First-principles data

crystal & functional & remark & adsorption energy at the step's foot, from the free atom (negative if bound) [eV] \\
\hline
a single Al adatom at a close-packed step of Nb(110) & r2SCAN+rVV10 & this method missed its lab check on metal adatoms; the slab's magnetism may be an artefact & -4.698 \\
a single Mg adatom at a close-packed step of Au(100) & RPBE & the same calculation in r2SCAN+rVV10 missed its lab check on metal adatoms & -2.295 \\
single adatom of Ni at a step of type A (square microfacet) on Re(0001) & DFT (PBEsol) & the same calculation in r2SCAN+rVV10 missed its lab check on metal adatoms & -6.023 \\
a single Cr adatom at a close-packed step of Ir(100) & DFT (PBEsol) & the same calculation in r2SCAN+rVV10 missed its lab check on metal adatoms & -5.160 \\
single W adatom at a triangular-microfacet step edge (B step) on the (0001) face of Zr & r2SCAN+rVV10 & this method missed its lab check on metal adatoms; the adatom is metastable, as it's lower once it enters or rearranges the surface; the slab's magnetism may be an artefact & -6.660 \\
isolated Mg adatom at a close-packed step edge of Ag(100) & RPBE & the same calculation in r2SCAN+rVV10 missed its lab check on metal adatoms & -1.400 \\
isolated Pd adatom at a close-packed step edge of Pt(100) & RPBE & the same calculation in r2SCAN+rVV10 missed its lab check on metal adatoms & -3.156 \\
single Co adatom at a triangular-microfacet step edge (B step) on the (111) face of Pd & DFT (PBEsol) & the same calculation in r2SCAN+rVV10 missed its lab check on metal adatoms; the adatom is metastable, as it's lower once it enters or rearranges the surface; the program warned about an electronic state & -4.956 \\
single adatom of Hf at a step of type A (square microfacet) on Cu(111) & DFT (PBEsol) & the same calculation in r2SCAN+rVV10 missed its lab check on metal adatoms; the adatom is metastable, as it's lower once it enters or rearranges the surface & -6.125 \\